Calculated properties

We ran r²SCAN on the (100) surface of SnSiO₄ in P4̄2₁m, #113 (6.8 Å film) and found that its ionization energy is 8.02 eV.
We ran PBEsol on tantalum(IV) carbide in I4/mmm, #139 and found that its density of states within about 0.4 eV of the Fermi level is 0.321 states/eV per atom.
We ran MACE-MPA-0+D3(BJ) (machine-learned potential) on BiSbSTe2 in Cm and found that its volume is 30.1 Å³ per atom.
We ran r²SCAN on the V_{Si}× defect (next to 5 Si and 5 W) in TaW₂Si₆ in C2/m, #12 (27-atom cell) and found that its density of states within about 0.4 eV of the Fermi level is 0.309 states/eV per atom.
We ran HSE06@PBE on the (110) surface of zinc blende boron monophosphide (8.0 Å film) and found that its ionization energy is 6.13 eV.
We ran LDA on the (111) surface of caesium hexachlorogermanate in Fm3̄m, #225 (11.4 Å film) and found that its ionization energy is 6.70 eV.
When In6Al2P6SbAs in Cm is calculated with LAK (remark: doubtful: it includes the strain energy of another functional's geometry), the energy of mixing from In3AlP3As and In3AlP3Sb in the Aem2 structure is 3.914 meV/atom.
We ran PBE+D3(BJ) on a free-standing 2D crystal of HfZr₃Se₈ in P3̄m1, #164 (2 layers) and found that its cleavage energy is 0.46 J/m².
We ran LDA on a neutral Ge vacancy in a sheet of GeIn2Te4 (28-atom cell) and found that its work function is 5.56 eV.
When Mg5CdSeTe5 in Cm is calculated with HSE06@PBE, the calculated band gap is 2.75 eV.
We ran vdW-DF-C09 on Y substituting for La in LaAu in Cmcm (1 in 12) and found that its density of states within about 0.4 eV of the Fermi level is 0.829 states/eV per atom.
We ran vdW-DF-cx on SbVS₄ in P6̄m2, #187 and found that its density of states within about 0.4 eV of the Fermi level is 0.529 states/eV per atom, its spin polarisation near the Fermi level is -17.00 % and its largest spin moment on one atom is 0.711 μB.
When the (001) surface of Pt₂Ni₃ in C2/m, #12 (8.4 Å film) is calculated with MEAM (force field), the surface energy is 2.04 J/m².
We ran r²SCAN on a sheet of PTaC2 in P3m1 (2 layers) and found that its density of states within about 0.2 eV of the Fermi level is 0.243 states/eV per atom.
When RuIr in C2/m, #12 is calculated with PBEsol, the volume is 13.7 Å³ per atom.
We ran PBE on the (11-20) surface of GeSiCSn in P3m1 (3.7 Å film) and found that its electron affinity is 3.98 eV.